Simulation summary

| Compound | Symmetry | Theory | Average distance from the Pb site to its 12 nearest neighbors [Å] |
|---|---|---|---|
| V3Mn3Pb2 | No. 6 | PBEsol | 2.850 |